{"formula": "substitutional N at the O site in low-density amorphous InGaZnO4 (ρ = 5.53 g/cm³)", "case": "at an O site originally bonded to Ga at 1.90 Å, In at 2.25 Å, In at 2.25 Å, In at 2.32 Å", "xc": "HSE06 (relaxed in HSE06)", "remark": "a learned potential made the glass; not checked against measurements, and a related check on crystals missed; one site in one model", "(+/0) donor level below the conduction band [eV]": 0.66, "(0/-) acceptor level below the conduction band [eV]": 0.91, "(+/-) transition level above the valence band [eV]": 1.82, "(+/0) donor level above the valence band [eV]": 1.95, "(0/-) acceptor level above the valence band [eV]": 1.69}